## α-Al2O3 (space group R-3c), C on O's site next to interstitial Cu, charge 0, spin 1/2, about C1 symmetry, nucleus: Al with 5 O at 1.87 to 2.04 Å and 1 C at 1.97 Å, 3.55 Å from the atom with the most spin
HSE06 results
remark: the isotropic part lacks core polarization
smallest-magnitude principal value of the ²⁷Al hyperfine tensor: 38.3 MHz
²⁷Al principal hyperfine constant A_ii (middle in magnitude): 38.4 MHz
largest-magnitude principal value of the ²⁷Al hyperfine tensor: 50.0 MHz

## aluminium nitride (AlN), pair made of substitutional O on the N site and substitutional O on the N site, charge +1, spin 1/2, about Cs symmetry, nucleus: Al with 3 N at 1.88 to 1.91 Å and 1 O at 1.98 Å, 2.96 Å from the atom with the most spin, mean of 2 alike
HSE06 results
remark: this charge is never the stable one; the isotropic part lacks core polarization
smallest-magnitude principal value of the ²⁷Al hyperfine tensor: 24.1 MHz
²⁷Al principal hyperfine constant A_ii (middle in magnitude): 24.6 MHz
largest-magnitude principal value of the ²⁷Al hyperfine tensor: 47.5 MHz